Simulation summary

With DFT (PBE), we obtain for W3AlMo2N6 (Cm) a ΔH$_{f}$ of -0.35 eV atom⁻¹. With HSE06 hybrid DFT, we obtain for the (001) surface of anhydrite (CaSO4) (Cmcm) (3.5 Å film) a calculated lowest direct bandgap of 7.006 eV. With r2SCAN meta-GGA, we obtain for the (11-20) surface of Cd2HgSeTe2 (P3m1) (6.7 Å film) a valence band maximum below the vacuum level of 5.43 eV. Calculations on tetragonal ordered Ba$_{0.5}$Sr$_{1.5}$ScNbO$_{6}$ (P4mm, #99) with DFT (PBE) (remark: doubtful: the cell and its end members may not have kept one structure) yield a formation energy referenced to the P4/mmm phases of Ba$_{2}$ScNbO$_{6}$ and Sr$_{2}$ScNbO$_{6}$ of 0.844 meV atom⁻¹. Calculations on the (11$\bar{2}$0) face of rhombohedral BeGeAs$_{2}$ (R3m, #160) (3.8 Å film) with PW91 yield a calculated lowest direct bandgap of 1.355 eV. With r2SCAN meta-GGA, we obtain for the (010) face of orthorhombic ordered NbW$_{0.5}$Mo$_{0.5}$ (Cmmm, #65) (4.5 Å film) a calculated VBM–CBM gap of 0.00 eV. With r2SCAN meta-GGA, we obtain for rhombohedral YLuS$_{3}$ (yttrium lutetium sulfide) (R32, #155) a mean atomic volume of 24.6 Å3/atom. With HSE06@PBE, we obtain for a free-standing 2D crystal of rhombohedral Bi$_{2}$Te$_{2}$Se (R$\bar{3}$m, #166) (2 layers) an E$_{vac}$ − E$_{CBM}$ of 4.43 eV. With DFT (PBE), we obtain for hcp Ru (P63/mmc) an electronic density of states near the Fermi level (within about 0.2 eV) of 0.771 states/eV per atom and a Fermi-surface average of v$_{F}$ of 6.992 10⁵ m/s. With DFT (PBEsol), we obtain for orthorhombic ordered Sn$_{0.25}$Ge$_{0.25}$Si$_{0.5}$O$_{2}$ (Pmmm, #47) (remark: doubtful: the cell and its end members may not have kept one structure) a formation energy referenced to the Pmmm phases of GeSiO$_{4}$ and SnSiO$_{4}$ of 12.22 meV atom⁻¹. With AM05, we obtain for the (110) face of cubic Cu (Fm$\bar{3}$m, #225) (6.3 Å film) (remark: doubtful: it includes the strain energy of another functional's geometry) a specific surface energy of 1.89 J/m². In the lab, Cu (fcc, Fm-3m) shows a mean surface energy of 1.7 J/m². Calculations on P incorporated on the S sublattice (PS) (next to 3 Sn) in trigonal PtSn$_{2}$S$_{4}$Se$_{2}$ (P$\bar{3}$m1, #164) (1 in 16) with r²SCAN+rVV10 (remark: doubtful: it includes the strain energy of another functional's geometry) yield a substitution energy E$_{sub}$ of 2.10 eV. Calculations on the (100) face of orthorhombic CoAuGe$_{2}$ (cobalt gold germanide) (Pmn2$_{1}$, #31) (7.3 Å film) with DFT (PBE) yield an electronic density of states near the Fermi level (within about 0.2 eV) of 0.552 states/eV per atom. With DFT (PBEsol), we obtain for rhombohedral Al$_{2}$CO (R3m, #160) a Hill-averaged shear modulus G$_{H}$ of 60.86 GPa, an E$_{VRH}$ of 160.7 GPa, an elastic stiffness constant C$_{11}$ of 278.3 GPa, an elastic stiffness constant C$_{12}$ of 141.9 GPa, an elastic stiffness constant C$_{13}$ of 72.24 GPa and an elastic stiffness constant C$_{33}$ of 233.1 GPa. Calculations on the (010) face of orthorhombic NbMnB$_{2}$ (niobium manganese boride) (Amm2, #38) (4.8 Å film) with DFT (PBE) yield an electronic density of states near the Fermi level (within about 0.2 eV) of 0.753 states/eV per atom, a spin polarisation of the electronic states near the Fermi level of -8.36 % and a maximum spin magnetic moment on a single atom of 2.638 Bohr magnetons. Calculations on the (110) face of L10 GaMn (P4/mmm, #123) (9.6 Å film) with r2SCAN meta-GGA yield a net spin moment of 1.61 μB per atom. With revPBE, we obtain for a free-standing 2D crystal of Tl$_{4}$HF$_{3}$ (remark: doubtful) a valence band maximum below the vacuum level of 4.31 eV. Calculations on the (001) face of sellaite (MgF$_{2}$) (7.7 Å film) with PBE0@PBE yield a calculated VBM–CBM gap of 8.85 eV. As measured, bulk MgF2 (P42/mnm) has a band gap of 12.0 eV. With r²SCAN+rVV10, we obtain for Fe incorporated on the Mo sublattice (FeMo) in orthorhombic ordered NbW$_{0.5}$Mo$_{0.5}$S$_{4}$ (Pmm2, #25) (1 in 4) (remark: doubtful) an electronic density of states near the Fermi level (within about 0.4 eV) of 0.325 states/eV per atom. With r2SCAN meta-GGA, we obtain for monoclinic ordered Na$_{0.25}$Li$_{0.75}$NbO$_{3}$ (C2, #5) a ΔH$_{f}$ of -2.74 eV atom⁻¹. Calculations on the (010) face of monoclinic ordered In$_{0.6}$Al$_{0.2}$Ga$_{0.2}$As (Cm, #8) (8.4 Å film) with DFT (PBEsol) yield a mean distance to the closest neighbouring atom of 2.500 Å, a slab thickness between the outermost nuclei of 6.870 Å and a shortest interatomic contact of 2.428 Å. Calculations on Sc3AlInN5 (Cm) with DFT (PBEsol) yield a mean atomic volume of 10.9 Å3/atom. Calculations on the neutral Al vacancy (VAl) (site 2 of 3) in rhombohedral InAl$_{5}$N$_{6}$ (indium aluminum nitride) (R3, #146) (24-atom cell) with r2SCAN meta-GGA yield a total spin magnetic moment of the cell of 3.002 Bohr magnetons. Calculations on the (110) face of cubic NiO (nickel oxide) (Fm$\bar{3}$m, #225) (8.6 Å film) with DFT-LDA (remark: doubtful) yield a work function of 5.18 eV. In experiments on NiO (Fm-3m), the work function is 6.3 eV (photoemission spectroscopy).